Calculated properties

When a neutral Hf interstitial in HfMoN2 (space group P-6m2) (32-atom cell) is calculated with PBEsol, the max. displacement of host atoms is 1.742 Å. When Hf2MnRh (space group P4/mmm) is calculated with PBEsol (remark: doubtful), the mean Fermi speed is 3.066 10⁵ m/s. When a neutral Mo-on-Hf antisite (site 3 of 3) in Hf3MoC2Si2 (space group P3m1) (32-atom cell, from the pure elements) is calculated with PET-MAD-S 1.6 (machine-learned potential), the formation enthalpy is 1.1 eV. We ran PBEsol+SOC on Sb replacing Zn (site 2 of 5) in 15R-zinc sulphide (5% Sb doping) and found that its total spin moment ms of the cell is 0.978 Bohr magnetons, its largest local magnetic moment (spin contribution) is 0.222 Bohr magnetons and its largest single-atom μ_orb (magnitude) is 0.117 Bohr magnetons.